{"compound": "gas-phase ion-pair formation e⁻ + Rh(Me-amd)(CO)2 → Rh(Me-amd)(CO)⁻ + CO⁺ + e⁻", "system": "Me-amd: N,N'-dimethylacetamidinato", "method": "PBE0-D3(BJ)//ωB97X-D3(BJ)", "remark": "not checked against measurements", "thermochemical threshold energy at 0 K [eV]": 15.17}
{"compound": "the gas-phase dissociative electron attachment e⁻ + ZnH(OSiMe3) → ZnH + OSiMe3⁻", "method": "r2SCAN-D4//ωB97X-D3(BJ)", "remark": "not checked against measurements", "thermochemical threshold energy at 0 K [eV]": 1.63}
{"compound": "MoOBr2 + O⁺ + 2e⁻ channel in the electron ionization of gas-phase MoO2Br2", "method": "CCSD(T)//ωB97X-D3(BJ)", "remark": "not checked against measurements; a large triples correction", "thermochemical threshold energy at 0 K [eV]": 19.65}
{"compound": "the gas-phase dissociative ionization e⁻ + AlMeBr → AlMe⁺ + Br + 2 e⁻", "method": "CCSD(T)//ωB97X-D3(BJ)", "remark": "not checked against measurements", "thermochemical threshold energy at 0 K [eV]": 10.71}